Calculated properties

At the r²SCAN+rVV10 level, an Al atom (in AlCl2; bonded to 2 Cl, and to 2 O of the surface) of the adsorbed product of the step O-H* + AlCl3 → O-AlCl2* + HCl on α-cristobalite SiO$_{2}$(101) slab with single (Q3) silanols at a coverage of 4.9 nm⁻² (adsorbed at a surface density of 0.61 × 10¹⁴ per cm²) (remark: the product may have lower forms) shows a d(Al–Cl) of 2.12 Å, a d$_{min}$(Al_ads–O_surf) of 1.71 Å, a longest Al–O bond length to the surface of 1.91 Å and a vertical distance above the highest heavy atom of the adsorbate-free surface of 0.8 Å.

According to r²SCAN+rVV10, an Al atom (bonded to Cl, and to O of the surface) of intact adsorbed AlCl on hydroxylated α-Al2O3(0001), with 15.3 bridging OH per nm² (coverage 0.73 per nm²) (remark: partly dissociated, with a bond stretched by over 18%) has a d(Al–Cl) of 2.54 Å, an Al–O(surf) bond length of 2.01 Å and a vertical distance above the highest heavy atom of the adsorbate-free surface of 1.8 Å.